With r²SCAN, we obtain for a Si dangling bond (backed by one Ge, one O and one Si) with added CH3 near the interface of HfO2/SiO2 on Si0.75Ge0.25(001) strained to Si (0.6 Å into the Si0.75Ge0.25 from interface 1, the upper (001) face of Si0.75Ge0.25 against SiO2) (remark: one site in one model; the site was built around H, so may be tight; a lower structure may be missing; not checked against measurements) a passivation reaction energy (negative if exothermic) exchanging atoms with graphite and H2 molecules (Fermi level at mid-gap of Si0.75Ge0.25) of -1.62 eV and a passivation reaction energy (negative if exothermic) from CH4, releasing 1/2 H2 (Fermi level at mid-gap of Si0.75Ge0.25) of -0.38 eV.